formula	space group	system	functional	remark	result
bare WC(0001), ending in W	-	ordered monolayer of the thiol C8H18S (R-SH → RS* + ½ H2, R = octyl)	optB88-vdW on rev-vdW-DF2 geometries	this kind of calculation missed its lab check	packing density with the lowest energy per molecule among 3.9, 4.55 and 5.47 3.90 molecules/nm²
hydroxylated α-Al2O3(0001), with 15.3 bridging OH per nm²	-	band of the C-H stretch of CH bonded to two C (5 modes per cell) at the reacting site after the step O-H* + SiPh(OMe)3 → O-SiPh(OMe)2* + MeOH, 1.4 nm² cell	r²SCAN+rVV10	the product may have lower forms	average length of the bonds undergoing the stretching vibration 1.086 Å; Cartesian IFC between the bonded atoms in the bond direction 31.9 eV/Å²
V_O near the interface of an amorphous Al2O3 layer on bixbyite In2O3(001)	-	0.0 Å from interface 2 in a-Al2O3, coordinated by 2 Al and 2 In	hybrid DFT (HSE06)	one site in one model; the defect moves or rebonds away from this site	net spin polarization N↑ − N↓ in charge state 0 0.00 Bohr magnetons; minimum cross-vacancy Al-In distance, q = 0 2.75 Å
rock salt AlN with Be on 4.17% of the cation sites and Ti on 4.17% of the cation sites	-	stress-free, one quasi-random Al44Be2Ti2N48 cell	DFT (PBEsol)	the same calculation in r2SCAN+rVV10 missed its lab check	ΔE vs. wurtzite (B4) 197.8 meV per formula unit
a Ga vacancy near the interface of pseudomorphic In0.5Ga0.5As on InP(001)	-	8.1 Å into the In0.5Ga0.5As from interface 1, at a site bonded to 4 As	DFT (r2SCAN)	one site in one model; one charge is only metastable; the defect moves or rebonds away from this site; not converged with the cell's size; the same calculation in HSE06 missed its lab check	+3/+1 CTL relative to the In0.5Ga0.5As VBM -0.43 eV; +1/0 CTL relative to the In0.5Ga0.5As VBM 0.67 eV; +1/-3 CTL relative to the In0.5Ga0.5As VBM 0.32 eV
monoclinic HfO2	P2_1/c	complex of Hf-site In and O-site F, 3-coordinate O site, mean O–Hf bond length 2.08 Å, spin-only moments 1 μB (charge +1) and 0 μB (charge 0)	hybrid DFT (HSE06)	the host itself traps this carrier about as well	(+1/0) level relative to the valence band maximum 0.34 eV; (+1/0) level's depth below the conduction band minimum 5.38 eV
bare Ir(111)	-	surface Ir atom (bonded to 9 Ir, and to Cl of the adsorbate; 0.1 Å above the adsorbate-free surface's top heavy atom; one of 3 alike) beside intact adsorbed GeCl4, coverage 0.98 per nm²	r²SCAN on r²SCAN+rVV10 geometries	partly dissociated, with a bond stretched by over 18%; at best metastable, as a reacted form is lower	Bader charge on Ir in the ground state 0.10 e; final-state Bader charge of Ir, including the core-hole charge -0.06 e
the aqueous cleavage of the Sn-O bond of Sn(OH)3-OSn(OH)2CH3 (a cluster model of a tin-oxo resist) by H3PO4	-	3 further explicit waters, etchant at 1 mol/L, a path on which the metal first binds the new group	r²SCAN-D4/SMD//B3LYP-D4	this method missed its lab check; no saddle was found, so a constrained structure stands in for it; includes the metal's uptake of water; the metal may hold too few waters; forms with a further bridge, which can be much lower, were left out	Gibbs energy at 25 °C of the second transition state, where the tin–oxygen bond breaks, referenced to infinitely separated reactants -57.4 kJ/mol
the reaction SiH2Cl2* → SiH2Cl* + Cl* on Si-terminated C54-TiSi2(111) precovered with 5.9 I per nm²	-	1.36 nm² cell	rev-vdW-DF2	this method missed its lab check on clean surfaces' barriers; the surface itself rearranges; the layer has a lower arrangement that the search missed; counts from the reactant's rearranged layer; the saddle is mainly another motion than the bond's breaking	reverse activation barrier from the separately adsorbed products 1.14 eV
wurtzite AlN	P6_3mc	complex of a native N interstitial and Al-site Zr, q = 0	DFT (r2SCAN)	-	N Bader charge (one atom, 1.0 Å from the defect center) -1.43 e; N Bader charge (one atom, 1.5 Å from the defect center) -1.44 e; N Bader charge (one atom, 2.3 Å from the defect center) -2.24 e; Al Bader charge (one atom, 2.4 Å from the defect center) 2.43 e; N Bader charge (one atom, 2.4 Å from the defect center) -2.20 e; Al Bader charge (one atom, 2.5 Å from the defect center) 2.39 e
clean Mo(110)	-	Cl atom (bonded to 3 Mo of the surface; one of 4 alike) of reacted GeCl4 (split into Ge (on Mo) and 4 × Cl (on Mo)), adsorbed at a surface density of 0.89 × 10¹⁴ per cm²	RPBE ΔSCF on r²SCAN+rVV10 geometries	not checked against measurements; other products may be lower	BE(Cl 2p3/2) + Φ(adsorbate-free surface) − BE(Cl 2p3/2, Cl bonded to Ge in GeCl4 gas) -2.63 eV
bare MgO(100)	-	Ga atom (bonded to 3 C, and to O of the surface) of intact adsorbed GaEt3, coverage 0.71 per nm²	PBEsol ΔSCF on r²SCAN+rVV10 geometries	not checked against measurements	ΔBE Ga 2p3/2 vs. isolated GaEt3 molecule (Ga bonded to 3 C) -2.09 eV
4H-SiC	-	C-site Cr, neutral defect with 2 unpaired electrons at the C k site of the 4H polytype, off-site Cr after relaxation (similar to a vacancy–interstitial pair)	hybrid DFT (HSE06)	from a small supercell, whose images affect the defect strongly	distance r(Cr–Si) to the 4th nearest Si (counting atoms neighbouring Cr or its site before relaxation) 2.65 Å; longitudinal spring constant between chromium and its 4th nearest silicon atom among the neighbors of its relaxed and initial positions -0.4 eV/Å²
reaction CoCp(CO)2* → Co(cyclo[CCHCHCHCH])(CO)2* + H* on Co/Si-terminated CoSi(100) precovered with 5.1 CH3 per nm²	-	simulation cell of 1.56 nm² in the surface plane	optB88-vdW//rev-vdW-DF2	the same calculation in rev-vdW-DF2 missed its lab check on clean surfaces' barriers	activation energy from the adsorbed reactant 0.32 eV; apparent activation barrier, referenced to the gas-phase reactant -1.67 eV; transition-state energy relative to that on the clean surface, both referenced to the gas phase 0.35 eV
(0001)-oriented hexagonal La2O3 with a hydroxylated surface carrying 10.0 OH sites per nm²	-	C atom (bonded to 3 H and C; one of 2 alike) of intact adsorbed iPrOH, adsorbed at a surface density of 0.83 × 10¹⁴ per cm²	HSE06 ΔSCF on r²SCAN+rVV10 geometries	not checked against measurements; one of several forms of this termination; the surface is metastable, as it has a lower form; a little less sure, as it converged slowly	C 1s core-level shift (CLS) relative to C bonded to 3 H and C in gas-phase iPrOH, averaged over 2 such atoms -1.45 eV
lone sodium adatom on suspended monolayer 1H-MoSe2 with one Mo vacancy and its entire first Se coordination shell of six atoms also vacant	-	-	RPBE on r²SCAN+rVV10 geometries	not checked against measurements; the empty opening is metastable; leaving the opening costs more	through-sheet diffusion barrier from where the atom lands 0.43 eV; penetration barrier through the sheet from the most stable site 0.38 eV
aqueous cleavage of the B-N bond of B(NH2)(OH)-NHB(NH2)2 (a cluster model of boron nitride) by water, assisted by H3PO4	-	3 added explicit waters, c(etchant) = 1 mol/L, along the associative path	ωB97M-V/C-PCM//B3LYP-D4	this method missed its lab check; in ωB97M-V/SMD it lies below a neighboring minimum, so is no barrier from that side	free energy of the hydrogen-transfer transition state TS2 with respect to the isolated reactants at 25 °C 12.8 kJ/mol
cristobalite-like GeSe2	I-42d	interstitial Pd atom	hybrid DFT (HSE06)	-	d_min(Pd–Se), q = +1 2.51 Å; d_min(Pd–Se), q = 0 2.38 Å
cubic Dy2O3	-	Dy-site Al, at the 8a Wyckoff position, CN = 6 (O), d_avg = 2.28 Å, growth conditions most favourable for incorporation, Δμ(Al) = -6.92 eV, Δμ(Dy) = -7.83 eV, zero = pure element	r²SCAN with HSE06 band edges	the guest's 4f shell is frozen; not checked against measurements	formation energy E_f of the defect with charge 0 for a Fermi level at the top of the valence band 2.12 eV; midgap formation energy 2.12 eV
RuSi	Pm-3m	biaxial tension, εxx = εyy, σzz = 0, z ⊥ (111)	DFT (r2SCAN)	past the first instability in r2SCAN	smallest elastic wave modulus when biaxially strained by 6% 61.1 GPa; smallest elastic wave modulus when biaxially strained by 10% 38.6 GPa; smallest elastic wave modulus when biaxially strained by 16% 12.5 GPa
non-crystalline In–Ga–Zn oxide with [In]:[Ga]:[Zn] = 3:2:1	-	In atom (bonded to 4 O; 3.88 Å from the defect) at interstitial H (charge -1; as H on metal; nearest metals Ga at 1.5 Å, In at 2.3 Å, Ga at 3.4 Å, Ga at 3.7 Å and Zn at 3.8 Å)	DFT (r2SCAN)	not checked against measurements; a learned potential made the glass; usually not the lowest form at this charge; includes a lasting rearrangement of the glass; without the cell's charged background, about 0.2 eV higher per unit of positive charge; with the core hole its sign may differ	initial-state In 1s core-level binding energy shift relative to the In average in the defect-free film 0.17 eV; initial-state In 1s core-level shift (CLS) from the same atom's binding energy in the pristine structure 0.03 eV
gaseous Rh(MeCp)	-	name: (methylcyclopentadienyl)rhodium	binary-encounter-Bethe (BEB) theory on G0W0 levels//ωB97X-D3(BJ)	not checked against measurements	rate coefficient for ionization by electron impact (Maxwell–Boltzmann distribution, k_BT_e = 2 eV) 2.2e-15 m³/s; rate coefficient for ionization by electron impact (Maxwell–Boltzmann distribution, k_BT_e = 3 eV) 1.1e-14 m³/s; rate coefficient for ionization by electron impact (Maxwell–Boltzmann distribution, k_BT_e = 5 eV) 5e-14 m³/s; rate coefficient for ionization by electron impact (Maxwell–Boltzmann distribution, k_BT_e = 10 eV) 2e-13 m³/s
OH-terminated α-cristobalite SiO2(101) with 4.9 OH nm⁻² as single silanols	-	reaction La-O-H* + Ti(OMe)4 → La-O-Ti(OMe)3* + MeOH (next cycle's ligand exchange; following O-H* + LaCp3 → O-La(C5H5)2* + CpH and then O-La(C5H5)2* + H2O → O-La(C5H5)(OH)* + CpH and then O-La(C5H5)(OH)* + H2O → O-La(OH)2* + CpH; the grafted La is bonded to two O and two OH of the surface), periodic cell with a 1.63 nm² cross section	HSE06-D3(BJ)//r²SCAN+rVV10	the starting surface has a lower form	slab LUMO energy relative to vacuum after the reaction step (any gaseous product removed) -1.22 eV
non-crystalline In–Ga–Zn oxide with [In]:[Ga]:[Zn] = 3:1:1	-	O atom (neighbours Zn at 2.05 Å (which has 4 O), Zn at 2.08 Å (4 O), In at 2.10 Å (5 O), In at 2.16 Å (4 O); 2.46 Å from the defect) at an O vacancy (charge +2; the missing O was bonded to 3 In and 1 Zn; nearest metals In at 2.5 Å, In at 2.6 Å, Zn at 2.7 Å, In at 2.9 Å and In at 3.4 Å)	r²SCAN ΔSCF	not checked against measurements; a learned potential made the glass; without the cell's charged background, about 0.2 eV higher per unit of positive charge	O 1s chemical shift in binding energy, referenced to the average of all O sites in the defect-free film 0.77 eV